Simulation summary

crystal & case & method & distance from the N atom to its nearest neighbour, S (charge +2) [Å] & displacement of the N atom from the lattice site (charge +2) [Å] & distance from the N atom to its nearest neighbour, Zn (charge 0) [Å] & displacement of the N atom from the lattice site (charge 0) [Å] & distance from the N atom to its nearest neighbour, Zn (charge -1) [Å] & displacement of the N atom from the lattice site (charge -1) [Å] \\
\hline
cubic zinc(II) sulfide & N at the S position & DD-RSH-CAM & 1.68 & 1.13 & 2.01 & 0.11 & 1.96 & 0.00 \\